Simulation summary

formula	space group	method	calculated smallest direct gap [eV]
GaHgO2	Cmmm	WC	1.451